Crystal  Space group  Case  Method  Result
monoclinic TaMoSe4  P2/m, no. 10  under 1 GPa  LDA (VWN)  DOS within ~0.2 eV of EF 0.534 states/eV per atom
SrGa3  Pm-3m  -  DFT (PBEsol)  Voigt–Reuss–Hill shear modulus 32.73 GPa; Hill-averaged Young's modulus 79.14 GPa; elastic stiffness c11 81.23 GPa; elastic stiffness c12 27.37 GPa; elastic stiffness c44 37.28 GPa; Voigt-Reuss-Hill Poisson ratio ν_VRH 0.209
CsCl-type AlRu  -  -3% [111] uniaxial strain, lateral dimensions fixed  SevenNet-l3i5 (machine-learned potential)  strain energy 12.09 meV per atom; applied uniaxial stress (σ > 0 for tension) -10.19 GPa
trigonal YScN2  P3m1, no. 156  -  PET-MAD-S 1.6 (machine-learned potential)  lowest optical phonon frequency at Γ (imaginary shown as negative) 87.03 1/cm